- rutile GeO2 (space group P42/mnm), N on O's site next to a vacancy of O, charge 0, spin 1/2, about C2v symmetry, nucleus: Ge with 1 N at 1.88 Å and 5 O at 1.90 to 1.98 Å, 6.25 Å from the atom with the most spin: r2SCAN on HSE06 geometries (remark: this charge is never the stable one) quadrupole coupling eQVzz/h of ⁷³Ge -14.1 MHz, net spin on the atom (in its Voronoi cell) 0.026 electrons